{"compound": "low-density amorphous structure of InGaZnO4 at 5.53 grams per cubic centimetre", "system": "In atom (neighbours O at 2.12, 2.15, 2.26 and 2.28 Å; H at 1.72 Å; nearest metal Zn at 3.24 Å; 1.72 Å from the defect) at interstitial H (charge -1; as H on metal; nearest metals In at 1.7 Å, Ga at 2.9 Å, In at 2.9 Å, Ga at 3.4 Å and Ga at 3.5 Å)", "method": "LAK on r²SCAN geometries", "remark": "such values missed their lab check, which had only other elements; a learned potential made the glass; usually not the lowest form at this charge; includes a lasting rearrangement of the glass", "C_Q(¹¹⁵In) [MHz]": -501, "asymmetry parameter η of the electric field gradient tensor": 0.69}